First-principles data

crystal; space group; functional; mean density of states in a window of roughly ±0.4 eV centred on EF [states/eV per atom]; ΔE relative to the B1 phase [meV/atom]
AlSb; Immm; PBEsol; 0.357; 15.12